DFT results

tetragonal CsAgPo in P4/nmm, No. 129, (001)-plane biaxial strain: +1%
functional: CAM-B3LYP+SOC
calculated smallest direct gap: 2.438 eV
energy relative to the unstrained cell: 0.613 meV/atom
mean in-plane stress, positive in tension: 0.252 GPa

tetragonal WO3 in P4/ncc, No. 130, (001)-plane biaxial strain: +1%
functional: r2SCAN meta-GGA
remark: doubtful
mean distance to the nearest neighbour: 1.820 Å
shortest distance from O to its first shell of neighbours: 1.741 Å

Nb2MoAu2 in I4/mmm
functional: r2SCAN meta-GGA
formation energy: -0.2 eV per atom

cubic CuInC4N4 in P-43m, No. 215
functional: vdW-DF-cx
remark: doubtful: it includes the strain energy of another functional's geometry
formation energy: 0.5 eV per atom

4H-Au in P63/mmc, No. 194
functional: EAM (force field)
remark: without LO-TO splitting
highest zone-center phonon: 114 cm⁻¹

orthorhombic Sc3CoPd2Ag3Zn3 in Imm2, No. 44
functional: HSE06 hybrid DFT
formation energy: -0.5 eV per atom

rhombohedral LaRuAs2 in R-3m, No. 166
functional: r2SCAN meta-GGA
elastic constant C13: 100.3 GPa
elastic constant C33: 106.3 GPa
elastic constant C44: 58.52 GPa
Drude plasma energy (mean over directions): 3.801 eV
Drude plasma energy (in the basal plane): 4.034 eV
Drude plasma energy (along c): 3.287 eV

tetragonal Ru2GeAl in P4/mmm, No. 123
functional: PET-OMat-S (machine-learned potential)
volume: 14 Å³ per atom

LaFe2 in Fd-3m
functional: mTASK
density of states within about 0.2 eV of the Fermi level: 0.815 states/eV per atom
spin polarisation near the Fermi level: -47.75 %
largest spin moment on one atom: 2.603 μB

rhombohedral ordered In0.8Al0.2Sb in R3m, No. 160
functional: TM
formation energy: 0.0 eV per atom

trigonal GaAl2PSb2 in P3m1, No. 156
functional: PET-OMAD-S (machine-learned potential)
lowest optical phonon at the zone centre (negative if imaginary): 43.22 cm⁻¹
mean lattice thermal conductivity at 300 K: 15.28 W/(m K)
lattice thermal conductivity across the c axis at 300 K: 15.85 W/(m K)
lattice thermal conductivity along the c axis at 300 K: 14.14 W/(m K)
mean lattice thermal conductivity at 300 K with a single isotope of each element: 15.51 W/(m K)

monoclinic Pb4AsI5 in C2/m, No. 12
functional: HSE06 hybrid DFT
lattice constant a: 20.18 Å
lattice constant b: 4.542 Å
lattice constant c: 9.135 Å
density: 6.267 g/cm³
mean distance to the nearest neighbour: 3.132 Å
β of the conventional cell: 103.1 °